Compound & Symmetry & Functional & ω$_p$ [eV] & Fermi velocity v$_F$ (rms) [×10⁵ m/s] & Figure of merit ρ$_{0λ}$ [×10⁻¹⁶ Ω m²] & Minimum plasma energy ħω_p [eV] & ħω_p (max) [eV] & ρ$_{0λ}$ along the best axis [×10⁻¹⁶ Ω m²] \\
\hline
YHfAg$_4$ & P4/mmm & r2SCAN & 3.35 & 5.40 & 25.6 & 2.07 & 3.84 & 19.4 \\
Nb$_3$V$_8$Pt & R3m & r2SCAN & 3.04 & 2.31 & 14.6 & 2.81 & 3.14 & 13.7 \\